Computed values

When NbRh4Ga3 [Pmmm] is calculated with r2SCAN, the theoretical density is 10.41 g/cm³, the energy relative to competing phases is 106 meV atom⁻¹, the atomization energy per atom is 5.19 eV per atom and the density of states at the Fermi energy is 0.80 per eV per atom.
We ran r2SCAN on NiHfGe [F-43m] and found that its E_f is -0.80 eV per atom.